Formula; Symmetry; Functional; Remark; Result; lab value
calcium peroxide; Pna21, orthorhombic; r2SCAN; -; "mass density 3.22 g/cm3; energy above the convex hull of competing phases -2 meV per atom; cohesive energy (E_coh) 4.75 eV per atom"; CaO2 (I4/mmm): density 3.23 g/cm³
WCo2B3; P21/m; r2SCAN; the magnetic order is undecided; "largest site-resolved magnetic moment 0.58 Bohr magnetons; magnetization 0.00 T; modulus of the electron spin polarization P(E_F) 0.0 %; min(E_non-FM) − E_FM -2 meV per magnetic atom"; -